Calculated properties

Compound & Symmetry & Case & Theory & Remark & Result \\
\hline
lead hafnium oxide & R3c, no. 161 & - & DFT-PBEsol & not checked against measurements; the cell is polar, so this may be a frozen ferroelectric's response & static dielectric constant (at 0 K) 75.0 \\
the gas-phase dissociative ionization e⁻ + BMe2(SMe) → BMe2 + SMe⁺ + 2 e⁻ & - & - & r2SCAN-D4//ωB97X-D3(BJ) & not checked against measurements & thermochemical threshold at 0 K 13.43 eV \\
tetragonal (P42/nmc) HfO$_2$ co-doped with 12.5 at.% La and 6.25 at.% W (cation basis) & - & stress-free, one quasi-random Hf26La4W2O64 cell & r2SCAN+rVV10 & the tetragonal cell is distorted, and is tetragonal only on average & cell volume divided by the number of cation sites 34.96 Å3 \\
Cu at the Mo(110)/TaN(0001) coincidence interface with Ta-terminated WC-type TaN & - & one solute atom per 1.05 nm², matched at 15:14 surface cells, rotated by 0.4°, TaN strained by 1.4% and -0.7% & RPBE & the same calculation in r2SCAN missed its lab check; an idealized interface, with no sites tried inside the TaN & Rice-Wang strengthening energy per solute atom (positive = strengthening, negative = embrittling), solute remaining on the Mo surface -0.55 eV \\
bare Ir(111) slab & - & O atom (bonded to C, and to Ir of the surface) of intact adsorbed CF3COOH, coverage 0.98 per nm² & RPBE ΔSCF on r2SCAN+rVV10 geometries & its lab check passed, but had no case like this & E$_B$(O 1s) (E$_F$ = 0, calibrated to one experimental line) 530.32 eV \\
gaseous GaFCl & - & name: chlorofluorogallium & ωB97M-V//ωB97X-D3(BJ) & not checked against measurements & first vertical ionization energy 9.82 eV; adiabatic ionisation energy 8.63 eV; EA_vert 2.44 eV; adiabatic electron affinity 3.04 eV; E(neutral) − E(anion) at the anion's equilibrium geometry 3.56 eV \\
amorphous WO3 with 4.1 OH per nm² (a model of tungsten's native oxide) & - & reaction O-H* + Hf(MeCp)2Me2 → O-Hf(MeCp)2Me* + CH4 (Hf(MeCp)2Me2 = dimethylbis(methylcyclopentadienyl)hafnium), 1.46 nm² cell & r2SCAN+rVV10 & one patch of a glass that a learned potential made & q$_{Bader}$ of the reacting O atom at the transition state -1.06 e; q$_{Bader}$ of the reacting H atom at the transition state 0.55 e; q$_{Bader}$ of the reacting Hf atom at the transition state 2.17 e; q$_{Bader}$ of the reacting C atom at the transition state -0.52 e \\
bare TiN(100) & - & reaction [C4H9S]* + Mo(NtBu)2(NMe2)2 → NMe2* + [C4H9S]Mo(NtBu)2(NMe2) (Mo(NtBu)2(NMe2)2 = bis(tert-butylimido)bis(dimethylamido)molybdenum) at a full inhibitor layer of butanethiol (bound by BuSH → C4H9S* + ½ H2; 5.6 per nm²), less one molecule per cell,, 1.78 nm² cell, gas at 10 Pa & transition-state theory on optB88-vdW//r2SCAN+rVV10 & not checked against measurements; from a constrained structure, not a true saddle; its electronic state is in doubt; the final products' energy is unknown; the reference layer relaxed to a lower form; with estimated vibrations & lg(r$_{net}$ / s⁻¹) per site, competing pathways excluded, T = 150 °C -68.3; lg(r$_{net}$ / s⁻¹) per site, competing pathways excluded, T = 250 °C -56.6; lg(r$_{net}$ / s⁻¹) per site, competing pathways excluded, T = 350 °C -48.7 \\
wet-etch step in which aqueous F⁻ together with NH$_4$⁺ breaks the Si-O bond of Si(OH)$_2$F-OSiH$_3$ (cluster model for SiO$_2$) & - & 3 further explicit waters, etchant at 1 mol/L, its parts already together, associative path & ωB97M-V/SMD//B3LYP-D4 & this method missed its lab check & electronic energy change on forming the reactant complex from the isolated reactants -59.0 kJ mol⁻¹; electronic energy change from the separated reactants to the first transition state (forming the Si-F bond) -46.7 kJ mol⁻¹; electronic energy of the adduct intermediate relative to the separated reactants -76.3 kJ mol⁻¹; electronic energy change from the isolated reactants to transition state 2 (Si-O bond dissociation) -9.6 kJ mol⁻¹; E$_{el}$(product complex) − E$_{el}$(separated reactants) -43.2 kJ mol⁻¹ \\
gas-phase reaction Al(N(CH3)2)2(Me-amd) → Al(CH3NC(CH2)NCH3)(N(CH3)2) + HN(CH3)2 & - & Me-amd: N,N'-dimethylacetamidinate & optB88-vdW//PBE0-D3(BJ) & the same calculation in ωB97M-V missed its lab check on main-group barriers; the saddle lies below the separated products & ΔH‡_298 (single step) 156.0 kJ mol⁻¹ \\
the aqueous cleavage of the Si-Si bond of Si(OH)-Si across the dimer of a nine-atom cage cut from Si(100) and capped with H (a cluster model of silicon) by HF & - & 3 further explicit waters, etchant at 1 mol/L, associative path & ωB97M-V/SMD//B3LYP-D4 & this method missed its lab check & ΔE‡_elec(gas) contribution to ΔG‡ (25 °C) 39.4 kJ mol⁻¹; ΔΔG‡_solv (continuum model, 25 °C) -38.9 kJ mol⁻¹; ΔZPE term of the free-energy barrier ΔG‡ at 25 °C 6.3 kJ mol⁻¹; thermal enthalpy contribution to the Gibbs free energy of activation at 25 °C 1.1 kJ mol⁻¹; −TΔS‡ at 25 °C 48.2 kJ mol⁻¹ \\
aqueous cleavage of the Si-O bond of Si(OH)-O at a bridgehead of the cage Si(OSiH2O)3SiH (a cluster model of SiO2) by acid hydrolysis with H3O⁺ & - & 3 further explicit waters, etchant at 1 mol/L, associative path & PBE0-D3(BJ)/SMD//B3LYP-D4 & this method missed its lab check; probably too high, as the hydronium must stay beside the bond & largest free energy barrier at 25 °C measured from the reactants or any preceding minimum 91.4 kJ mol⁻¹; log10 of the reaction rate per bond in 1/s from the Eyring equation at 25 °C with 1 M etchant -3.2 \\
non-crystalline In–Ga–Zn oxide with [In]:[Ga]:[Zn] = 1:4:1 & - & O atom (bonded to 3 Ga; 2.73 Å from the defect) at interstitial H (charge -1; as H on metal; nearest metals Ga at 1.6 Å, Zn at 2.5 Å, Ga at 2.7 Å, In at 2.9 Å and In at 3.3 Å) & HSE06 on r2SCAN geometries & such values missed their lab check; a learned potential made the glass; usually not the lowest form at this charge & C_Q (e²qQ/h) of ¹⁷O 4.40 MHz \\
gas-phase addition reaction of MoO$_2$Cl$_2$ with H$_2$O giving MoO(OH)$_2$Cl$_2$ & - & - & transition-state theory with Eckart tunneling on PBE0-D3(BJ)//ωB97X-D3(BJ) & not checked against measurements; may be far slower at low pressure & log₁₀ of the second-order rate constant (cm³ molecule⁻¹ s⁻¹) in the infinite-pressure limit at 100 °C -23.0; log₁₀ of the second-order rate constant (cm³ molecule⁻¹ s⁻¹) in the infinite-pressure limit at 200 °C -21.2; log₁₀ of the second-order rate constant (cm³ molecule⁻¹ s⁻¹) in the infinite-pressure limit at 300 °C -19.9; log₁₀ of the second-order rate constant (cm³ molecule⁻¹ s⁻¹) in the infinite-pressure limit at 400 °C -18.9 \\
ferroelectric orthorhombic hafnium dioxide & - & C at the O position (CO), charge +1, spin 1/2, on the O site with 4 Hf at a mean 2.18 Å, about C1 symmetry, nucleus: O with 3 Hf at 2.04 to 2.15 Å, 2.72 Å from the atom with the most spin & PBEsol on HSE06 geometries & the electron may be partly the host's own & a$_{iso}$(¹⁷O) -7.56 MHz; A$_{dip}$(¹⁷O) (A∥ = A$_{iso}$ + 2A_dip) -5.72 MHz; ¹⁷O NQCC 1.28 MHz; spin-up minus spin-down electron count in the atom's Voronoi cell 0.041 electrons \\
slab model of the monoclinic ZrO$_2$ (100) surface (P21/c, free-standing, 6 cation layers) & - & with 2 × (O replaced by 2 F) on each face per 28 Å² cell & one-shot HSE06 on r2SCAN+rVV10 orbitals and geometries & not checked against measurements; the k-mesh can miss a band edge & bulk-referenced electron affinity (average of the two surfaces) 3.17 eV \\
amorphous oxide of In and Ga in the atomic ratio 3:1 & - & Ga atom (bonded to 4 O; 3.51 Å from the defect) at an O vacancy holding two H (charge +2; as one H on metal and a hydroxyl; the missing O was bonded to 1 In and 2 Ga; nearest metals In at 1.8 Å, Ga at 1.8 Å, Ga at 2.7 Å, Ga at 2.9 Å and Ga at 3.5 Å) & LAK on r2SCAN geometries & such values missed their lab check; a learned potential made the glass & NQCC C_Q for Ga-71 -14.8 MHz \\
clean NiSi(010) slab (Miller indices referred to the Pnma cell with b shortest) & - & surface Si atom (bonded to 4 Ni and Si, and to Cl of the adsorbate; 0.1 Å above the adsorbate-free surface's top heavy atom) beside reacted WOCl4 (split into Cl3OW (on Ni and Si) and Cl (on Si)), coverage 0.89 per nm² & RPBE ΔSCF on r2SCAN+rVV10 geometries & its lab check passed, but had no case like this; the thin slab distorts; the surface is metastable, as it has a lower form; other products may be lower & E$_B$(Si 2p3/2) (E$_F$ = 0, calibrated to one experimental line) 99.86 eV; XPS chemical shift of Si 2p3/2 from the substrate component 0.19 eV \\
bare (001) face of tetragonal-phase SrTiO$_3$, terminated by a SrO plane & - & etch step CH3Cl(g) → CH3 (on 1 O and 1 Sr) + Cl (on 2 Sr) (CH3Cl breaking its C-Cl bond), 1.21 nm² cell & r2SCAN+rVV10 & - & zero-point energy correction to the activation barrier, relative to the adsorbed state -0.01 eV; zero-point energy correction to the transition-state energy, relative to the separated reactants 0.02 eV; ZPE correction to the adsorption energy before reaction 0.03 eV; change in zero-point energy from the separated reactants to the product 0.03 eV \\
anatase TiO$_2$ (112) (bulk I41/amd, free-standing slab, 3 cation layers) & - & bare & HSE06 on r2SCAN+rVV10 geometries & not checked against measurements & surface energy γ (mean of both faces) 0.84 J m-2; unsigned vacuum potential jump ΔV$_{vac}$ between opposite faces 0.00 eV \\
dissociation of gaseous PH$_2$Br⁺ into PH$_2$ and Br⁺ & - & - & ωB97M-V//ωB97X-D3(BJ) & not checked against measurements & ΔE$_{diss}$(0 K) 4.88 eV \\
amorphous oxide of In and Zn in the atomic ratio 5:1 & - & O atom (bonded to 3 In and 1 Zn; 2.85 Å from the defect) at an O vacancy holding two H (charge 0; as two H on metals; the missing O was bonded to 4 In and 1 Zn; nearest metals Zn at 1.7 Å, In at 2.4 Å, In at 2.6 Å, In at 2.7 Å and In at 2.7 Å) & DFT-r2SCAN & such values missed their lab check; a learned potential made the glass; the sign means little, as η is near 1 & C_Q (e²qQ/h) of ¹⁷O 2.11 MHz; η (EFG) 0.95 \\
second transition state in the aqueous oxidation of the Ge-Si bond of GeH3-SiH3 (a cluster model of SiGe) by HO2⁻ & - & 3 further explicit waters, etchant at 1 mol/L, multistep oxidation; at this point: Ge-O forms, Ge-Si breaks, O-O breaks and H transfer & B3LYP-D4/C-PCM & - & r(Ge–Si_leaving) 2.568 Å; imaginary frequency (absolute value) 355 cm⁻¹; germanium–oxygen separation along the forming bond 2.673 Å; forming bond–leaving group bond angle 39 deg \\
free pair of neutral nickel and molybdenum atoms & - & lowest electronic state found, spin-unrestricted & scalar-relativistic r2SCAN & spin-contaminated, so the true ground state's may differ & 2M_S at R = 2 Å 4; 2M_S at R = 2.2 Å 4 \\